We ran r²SCAN+rVV10 on Rb2TlAgBr6 (space group P21/c) and found that its net magnetization is 0.00 μ_B/atom.
We ran DFT (r2SCAN) on Zr3SiN (space group #63) and found that its net magnetization is 0.00 μ_B/atom.
We ran DFT (r2SCAN) on AgBiTi2O6 (space group Cm) and found that its net magnetization is 0.00 μ_B/atom.
We ran DFT (r2SCAN) on HfZrO2Se2 (space group R3) and found that its net magnetization is 0.00 μ_B/atom.
We ran DFT (r2SCAN) on Cu2As3P (space group #148) and found that its net magnetization is 0.00 μ_B/atom.
When titanium tin carbide (space group #187) is calculated with DFT (r2SCAN), the net magnetization is 0.00 μ_B/atom.
We ran r²SCAN+rVV10 on MgTlSb (space group #129) and found that its net magnetization is 0.00 μ_B/atom.
We ran DFT (r2SCAN) on praseodymium cobaltite (space group #167) (remark: 4f moments left out) and found that its net magnetization is 0.00 μ_B/atom.
We ran DFT (r2SCAN) on Ru2HfGa (space group #225) and found that its net magnetization is 0.00 μ_B/atom.
When thorium nitride bromide (space group #129) is calculated with r²SCAN+rVV10, the net magnetization is 0.00 μ_B/atom.
When Ca3Sc2Ti3O12 (space group #146) is calculated with DFT (r2SCAN), the net magnetization is 0.00 μ_B/atom.
When Zr5Pb3As (space group #193) is calculated with DFT (r2SCAN), the net magnetization is 0.00 μ_B/atom.